Computed values

PET-OMat-S (machine-learned potential) gives Na$_2$CaNI in P4/mmm, no. 123 (+3% strain applied along the [100] axis) an energy difference ΔE with respect to the unstrained lattice of 2.714 meV per atom and a uniaxial stress (+ tensile, − compressive) of 1.200 GPa.
PET-OMAD-S (machine-learned potential) gives a sheet of NbSe2 (+3% uniaxial strain along a shortest lattice vector) an energy difference ΔE with respect to the unstrained lattice of 5.187 meV per atom and a uniaxial stress (tension positive) of 1.699 N/m.
PET-OMat-S (machine-learned potential) predicts that tetragonal pentamolybdenum trisilicide (+4.5% (110) biaxial strain) has an energy difference ΔE with respect to the unstrained lattice of 70.63 meV per atom and an average in-plane stress (tensile positive) of 15.95 GPa.
MEAM (force field) predicts that Pd$_5$Cu$_2$ in C2/m, no. 12 (+5.4% [100]/[010] shear strain) has an energy difference ΔE with respect to the unstrained lattice of 10.31 meV per atom and a τ of 4.494 GPa.
PET-OMat-S (machine-learned potential) gives PdNiGe$_2$ in Pmn2$_1$, no. 31 (+1.8% [100]/[001] shear strain) an energy difference ΔE with respect to the unstrained lattice of 0.870 meV per atom and a τ of 1.020 GPa.
PBE predicts that Sn3GeSi2N8 in Pm (-2% uniaxial strain along [001]) has an energy difference ΔE with respect to the unstrained lattice of 2.414 meV per atom and a uniaxial stress (+ tensile, − compressive) of -2.648 GPa.
PBEsol gives ferroelectric cesium dihydrogen phosphate (-0.8% (001) biaxial strain) an energy difference ΔE with respect to the unstrained lattice of 0.605 meV per atom and an average in-plane stress (tensile positive) of -0.586 GPa.
PET-OMat-S (machine-learned potential) predicts that Ba3SrNb2O9 in P63/mmc (-1.5% uniaxial strain along [1-100]) has an energy difference ΔE with respect to the unstrained lattice of 1.419 meV per atom and a uniaxial stress (+ tensile, − compressive) of -1.774 GPa.
PET-OMAD-S (machine-learned potential) gives AuAg$_3$In in R3m, no. 160 (-3% (0001) biaxial strain) an energy difference ΔE with respect to the unstrained lattice of 16.50 meV per atom and an average in-plane stress (tensile positive) of -5.087 GPa.
PET-MAD-S 1.6 (machine-learned potential) predicts that Tl4V2O7 in P-3m1 (-1% uniaxial strain along [1-100]) has an energy difference ΔE with respect to the unstrained lattice of 0.160 meV per atom and a uniaxial stress (+ tensile, − compressive) of -0.312 GPa.
SevenNet-l3i5 (machine-learned potential) predicts that a two-dimensional crystal of TiSnS$_2$Se$_2$ (under an in-plane biaxial strain of +1%) has an energy difference ΔE with respect to the unstrained lattice of 1.643 meV per atom and an average in-plane stress (tensile positive) of 0.658 N/m.
PBE predicts that CsTlF3 in Fm-3m (+1.6% biaxial strain in the (110) plane) has an energy difference ΔE with respect to the unstrained lattice of 0.827 meV per atom and an average in-plane stress (tensile positive) of 0.551 GPa.
MACE-MPA-0 (machine-learned potential) predicts that Ta$_6$C$_2$N in P312, no. 149 (-1.5% (0001) biaxial strain) has an energy difference ΔE with respect to the unstrained lattice of 8.543 meV per atom and an average in-plane stress (tensile positive) of -6.692 GPa.
PET-OMAD-S (machine-learned potential) gives ordered Ta$_{0.5}$Nb$_{0.5}$P in Imm2, no. 44 (+4.5% [010]/[001] shear strain) an energy difference ΔE with respect to the unstrained lattice of 9.870 meV per atom and a τ of 4.518 GPa.
PBE+D3(BJ) gives Ag4ClI3 in P3m1 (+3% shear strain between [1-100] and [0001]) an energy difference ΔE with respect to the unstrained lattice of 0.401 meV per atom and a τ of 0.137 GPa.
MACE-MPA-0 (machine-learned potential) predicts that Ga$_6$PN$_5$ in P31m, no. 157 (+1.5% (0001) biaxial strain, out-of-plane dimension fixed) has an energy difference ΔE with respect to the unstrained lattice of 4.957 meV per atom and an average in-plane stress (tensile positive) of 3.897 GPa.
PET-OMAD-S (machine-learned potential) gives orthorhombic Ta₂MoCN₂ in Amm2 (shear strain of +3.6% between the [001] and [100] directions) an energy difference ΔE with respect to the unstrained lattice of 7.881 meV per atom and a τ of 6.220 GPa.
PET-MAD-S 1.6 (machine-learned potential) predicts that TiMoN2 in C2/m (+0.8% biaxial strain in the (100) plane) has an energy difference ΔE with respect to the unstrained lattice of 2.051 meV per atom and an average in-plane stress (tensile positive) of 4.190 GPa.
PBE+D3 gives Si$_3$C$_5$ in P$\bar{4}$3m, no. 215 (-1.5% (001) biaxial strain) an energy difference ΔE with respect to the unstrained lattice of 6.980 meV per atom and an average in-plane stress (tensile positive) of -8.312 GPa.
PBEsol predicts that cesium hexachlorotitanate (Cs$_2$TiCl$_6$) in Fm$\bar{3}$m, no. 225 (+1.5% [110]/[001] shear strain) has an energy difference ΔE with respect to the unstrained lattice of 0.160 meV per atom and a τ of 0.114 GPa.
SevenNet-l3i5+D3(BJ) (machine-learned potential) predicts that GaAl$_2$N$_3$ in Immm, no. 71 (+2% (001) biaxial strain) has an energy difference ΔE with respect to the unstrained lattice of 12.00 meV per atom and an average in-plane stress (tensile positive) of 10.85 GPa.
PBEsol predicts that scandium tantalate (ScTaO$_4$) in Pnc2, no. 30 (-0.8% strain applied along the [001] axis) has an energy difference ΔE with respect to the unstrained lattice of 0.395 meV per atom and a uniaxial stress (+ tensile, − compressive) of -1.392 GPa.
Stillinger-Weber (force field) predicts that a two-dimensional crystal of ordered W$_{0.5}$Mo$_{0.5}$S$_2$ (under an in-plane biaxial strain of -0.5%) has an energy difference ΔE with respect to the unstrained lattice of 0.626 meV per atom and an average in-plane stress (tensile positive) of -0.733 N/m.
GFN1-xTB (tight binding) predicts that Ti$_4$NbN$_5$ in C2/m, no. 12 (-2% strain applied along the [100] axis) has an energy difference ΔE with respect to the unstrained lattice of 3.286 meV per atom and a uniaxial stress (+ tensile, − compressive) of -6.146 GPa.